DFT results

- Sc2SeS(11-20) surface [P63/mmc, No. 194], 7.3 Å thick: DFT-PBEsol E_vac − E_F 3.22 eV
- CrB-type SrGe [Cmcm], (001) surface, 18.6 Å film: DFT-PBEsol E_vac − E_F 2.85 eV
- MgAu2Ga [P63/mmc], (10-10) surface, 7.6 Å film: vdW-DF-cx E_vac − E_F 4.24 eV
- La5As4S(110) surface [I4/mmm, No. 139], 6.1 Å thick: TM E_vac − E_F 2.76 eV
- TaSn2S4Se2 [C2/m, No. 12], two-dimensional (2D) nanosheet, 1-layer-thick film: DFT (LDA) E_vac − E_F 5.62 eV
- Ti2Ni2Al(101) surface [P4/mbm, No. 127], 9.6 Å thick: DFT-r2SCAN E_vac − E_F 3.67 eV
- FePt2(10-10) surface [P-62m, No. 189], 6.4 Å thick: DFT-r2SCAN E_vac − E_F 5.10 eV
- La3FeGa3Ge2 [P-62m], (10-10) surface, 18.5 Å film: DFT-HSE06 E_vac − E_F 2.89 eV